Computed values

crystal & method & remark & thermodynamic threshold energy at 0 K [eV] \\
\hline
NH2⁻ + TaF3 fragmentation channel in DEA to gaseous TaF3(NH2) & B2GP-PLYP-D3(BJ)//ωB97X-D3(BJ) & not checked against measurements & 3.07 \\